DFT results

Within r2SCAN-D4//PBE0-D3(BJ), the gas-phase reaction Ga(OEt)3 + H2S → Ga(OEt)2(SH) + EtOH (remark: not checked against measurements) is found to have a ΔH_298K for the reaction of -33.5 kJ mol⁻¹.

Within r2SCAN-D4//PBE0-D3(BJ), the gas-phase reaction WO2I2 + NH3 → WO2I(NH2) + HI (remark: not checked against measurements) is found to have a ΔH_298K for the reaction of 31.6 kJ mol⁻¹.

the gas-phase reaction SnMe3(OEt) → SnHMe3 + MeCHO was studied in ωB97M-V//PBE0-D3(BJ) (remark: not checked against measurements), where its ΔH_298K for the reaction equals 92.8 kJ mol⁻¹, its ΔG (298 K, 1 bar) equals 46 kJ mol⁻¹, its ΔG (500 K, 1 bar) equals 11 kJ mol⁻¹ and its ΔG (700 K, 1 bar) equals -24 kJ mol⁻¹.

Within PW6B95-D3(BJ)//ωB97X-D3(BJ), SiHCl3 + Si2H6 → SiH3SiCl3 + SiH4 (silylation, gas phase) (remark: not checked against measurements) is found to have a 298 K reaction enthalpy of -3.6 kJ mol⁻¹.

Within CCSD(T)//PBE0-D3(BJ), the gas-phase reaction V(NHMe)4 → VH(NHMe)3 + HN=CH2 (remark: not checked against measurements) is found to have a ΔH_298K for the reaction of 204.7 kJ mol⁻¹.

Within r2SCAN+rVV10//PBE0-D3(BJ), the gas-phase reaction Al(CH3CH(CH2)CH3)2I → AlH(CH3CH(CH2)CH3)I + CH3C(CH2)CH3 (remark: the same calculation in ωB97M-V missed its lab check) is found to have a ΔH_298K of reaction of 114.1 kJ mol⁻¹.

Within PBE0-D3(BJ), the gas-phase reaction SiF4 + H2O → SiF3(OH) + HF is found to have a ΔH_298K for the reaction of 27.2 kJ mol⁻¹ and a reaction entropy at 298 K and 1 bar of 17 J/(mol K).

Within rev-vdW-DF2//PBE0-D3(BJ), the gas-phase reaction MoH2(EtCp)2 → MoH2(EtCp) + EtCp (remark: not checked against measurements; a ground state's spin is unsure) is found to have a ΔH_298K of reaction of 507.6 kJ mol⁻¹.

Within CCSD(T)//ωB97X-D3(BJ), the gas-phase ligand exchange Cu(Me-amd) + Si2H6 → CuH + CH3NC(CH3)N(CH3)SiH2SiH3 (Me-amd: N,N'-dimethylacetamidinate) (remark: not checked against measurements) is found to have a 298 K reaction enthalpy of 2.6 kJ mol⁻¹.

the gas-phase reaction Ir(hfac)(C2H4)2 + H2 → IrH(C2H4)2 + Hhfac (hfac: hexafluoroacetylacetonato) was studied in CCSD(T)//PBE0-D3(BJ) (remark: not checked against measurements), where its ΔH_298K for the reaction equals 158.5 kJ mol⁻¹.

Within PBE0-D3(BJ)//ωB97X-D3(BJ), the gas-phase oxidative-addition pathway from Rh(CH2CHCH2)(CO) + CH3CH2I to Rh(CH2CHCH2)(C2H5)I(CO) (remark: the same calculation in ωB97M-V missed its lab check on transition metals' reaction enthalpies) is found to have a 298 K reaction enthalpy of -137.7 kJ mol⁻¹.

MoCl4 + N2O → MoOCl4 + N2 (O transfer, gas phase) was studied in PW6B95-D3(BJ)//ωB97X-D3(BJ) (remark: the same calculation in ωB97M-V missed its lab check on transition metals' reaction enthalpies), where its 298 K reaction enthalpy equals -247.9 kJ mol⁻¹.

the gas-phase reaction Co(iPr-amd)2 + H2O → Co(OH)(iPr-amd) + HiPr-amd (iPr-amd: N,N'-diisopropylacetamidinato) was studied in ωB97M-V//PBE0-D3(BJ) (remark: not checked against measurements), where its ΔH_298K for the reaction equals 69.2 kJ mol⁻¹, its ΔG (298 K, 1 bar) equals 51 kJ mol⁻¹, its ΔG (500 K, 1 bar) equals 37 kJ mol⁻¹ and its ΔG (700 K, 1 bar) equals 22 kJ mol⁻¹.

the gas-phase reaction Ta(N(CH3)2)5 → TaH(N(CH3)2)4 + CH3NCH2 was studied in RPBE//PBE0-D3(BJ) (remark: not checked against measurements), where its ΔH_298K of reaction equals 81.9 kJ mol⁻¹.

the exchange reaction SiH(CH3)3(g) + AlH3(g) → SiH2(CH3)2(g) + AlH2(CH3)(g) was studied in CCSD(T)//ωB97X-D3(BJ) (remark: not checked against measurements), where its 298 K reaction enthalpy equals 0.9 kJ mol⁻¹.

the gas-phase reaction NbI4 → NbI3 + I was studied in RPBE//PBE0-D3(BJ) (remark: not checked against measurements), where its ΔH_298K of reaction equals 254.3 kJ mol⁻¹.

Within r2SCAN+rVV10//PBE0-D3(BJ), the gas-phase reaction SiH2Cl2 → SiH2Cl + Cl (remark: not checked against measurements) is found to have a ΔH_298K of reaction of 451.6 kJ mol⁻¹.

the gas-phase ligand substitution of GaF3 with SiH3N(CH3)2, giving Ga(N(CH3)2)F2 and releasing SiH3F was studied in CCSD(T)//ωB97X-D3(BJ) (remark: not checked against measurements), where its 298 K reaction enthalpy equals -64.4 kJ mol⁻¹.

Within PBE0-D3(BJ)//ωB97X-D3(BJ) (ωB97X-V for some structures), the gas-phase reaction Ru(tmm)(CO)2 + C6H5OH → RuH(OC6H5)(tmm)(CO)2 (second reactant: a molecular model of a phenolic hydroxyl; surface modeled: an oxidised carbon mask, or a resist; tmm: trimethylenemethane) (remark: not checked against measurements; a species has a lower, rearranged form; a species is a high-lying triplet, not what would really form) is found to have a 298 K reaction enthalpy of 141.8 kJ mol⁻¹.

Within r2SCAN-D4//PBE0-D3(BJ), the gas-phase reaction MoOBr4 → MoBr4 + O (remark: not checked against measurements) is found to have a ΔH_298K of reaction of 475.8 kJ mol⁻¹.

Within RPBE//PBE0-D3(BJ), the gas-phase reaction BH2OH → BHO + H2 (remark: not checked against measurements) is found to have a ΔH_298K of reaction of 26.6 kJ mol⁻¹.

Within ωB97M-V//ωB97X-D3(BJ), the gas-phase reaction Mo(N(CH3)2)4 + HOSiH2OSiH2OH → Mo(OSiH2OSiH2OH)(N(CH3)2)3 + HN(CH3)2 (second reactant: a molecular model of a pair of neighbouring silanols; surface modeled: silica) (remark: not checked against measurements) is found to have a 298 K reaction enthalpy of -58.4 kJ mol⁻¹, a reaction Gibbs energy ΔrG at 100 °C and 1 bar of -49.8 kJ mol⁻¹, a reaction Gibbs energy ΔrG at 200 °C and 1 bar of -47.5 kJ mol⁻¹, a reaction Gibbs energy ΔrG at 300 °C and 1 bar of -45.1 kJ mol⁻¹ and a reaction Gibbs energy ΔrG at 400 °C and 1 bar of -42.6 kJ mol⁻¹.

Within PBE0-D3(BJ), the gas-phase reaction Si(NEt2)4 + HF → SiF(NEt2)3 + HNEt2 (remark: not checked against measurements) is found to have a ΔH_298K for the reaction of -101.2 kJ mol⁻¹ and a reaction entropy at 298 K and 1 bar of 76 J/(mol K).

the gas-phase reaction Al(CH3CH(CH2)CH3)2Cl → Al(CH3CH(CH2)CH3)Cl + CH3CH(CH2)CH3 was studied in ωB97M-V//PBE0-D3(BJ) in PySCF (remark: not checked against measurements), where its ΔH_298K of reaction equals 338.6 kJ mol⁻¹.

Within r2SCAN-D4//PBE0-D3(BJ), the gas-phase reaction CH3C(CH2)NC(CH3)NC(CH3)CH3 → CH3C(CH3)NC(CH3)NH + CH2CCH2 (remark: not checked against measurements) is found to have a ΔH_298K of reaction of 142.5 kJ mol⁻¹.

Within ωB97M-V//PBE0-D3(BJ), the gas-phase reaction SbH2(NCO) → SbH + HNCO (remark: not checked against measurements) is found to have a ΔH_298K for the reaction of 105.4 kJ mol⁻¹, a ΔG (298 K, 1 bar) of 66 kJ mol⁻¹, a ΔG (500 K, 1 bar) of 38 kJ mol⁻¹ and a ΔG (700 K, 1 bar) of 10 kJ mol⁻¹.

Within CCSD(T)//ωB97X-D3(BJ), the exchange reaction NbBr5(g) + Zn(C2H5)2(g) → Nb(C2H5)Br4(g) + Zn(C2H5)Br(g) (remark: not checked against measurements) is found to have a 298 K reaction enthalpy of -67.4 kJ mol⁻¹.

Within r2SCAN-D4//ωB97X-D3(BJ), the insertion NbI5(g) + SiF2(g) → Nb(SiF2I)I4(g) (remark: the same calculation in ωB97M-V missed its lab check on transition metals' reaction enthalpies) is found to have a 298 K reaction enthalpy of -142.0 kJ mol⁻¹.

Within r2SCAN+rVV10//PBE0-D3(BJ), the gas-phase reaction Hf(CH3O)(MeCp)2(CH3) → Hf(CH3O)(MeCp)2 + CH3 (remark: not checked against measurements) is found to have a ΔH_298K of reaction of 253.3 kJ mol⁻¹.

the gas-phase reaction SiCl3(NiPr2) → SiHCl3 + iPrN=CMe2 was studied in PBE0-D3(BJ) (remark: not checked against measurements), where its ΔH_298K for the reaction equals 143.8 kJ mol⁻¹ and its reaction entropy at 298 K and 1 bar equals 196 J/(mol K).

the gas-phase reaction cod → cyclo[CCCH2CH2CHCHCH2CH2] + H2 (cod: 1,5-cyclooctadiene) was studied in r2SCAN-D4//PBE0-D3(BJ) (remark: not checked against measurements), where its ΔH_298K of reaction equals 204.1 kJ mol⁻¹.

the gas-phase reaction BH2(OiPr) → BH + iPrOH was studied in CCSD(T)//PBE0-D3(BJ) (remark: not checked against measurements), where its ΔH_298K for the reaction equals 482.8 kJ mol⁻¹.